We ran HSE06 on r²SCAN geometries on a Ga atom (bonded to 4 O; 2.84 Å from the defect) at interstitial H (charge -1; as H on metal; nearest metals Zn at 1.7 Å, Zn at 1.7 Å, Ga at 2.8 Å, Zn at 3.4 Å and Ga at 3.5 Å) in a-InGaZnO4 (remark: such values missed their lab check; a learned potential made the glass; usually not the lowest form at this charge; includes a lasting rearrangement of the glass) and found that its quadrupole interaction constant C_Q of the ⁷¹Ga nucleus is 24.7 MHz.